{"formula": "Cs2KP", "sg": "#194", "xc": "r2SCAN+rVV10", "static dielectric constant": 12.4}